crystal	space group	functional	formation energy per atom [eV per atom]	experiment
tetragonal BaTiO3	P4mm	r²SCAN+rVV10	-3.49	formation enthalpy -1647 kJ/mol (298 K)